WMoS4, sheet
functional: SCAN
electron affinity: 4.10 eV

MnF2, two-dimensional structure
functional: hybrid DFT (HSE06)
electron affinity: 2.92 eV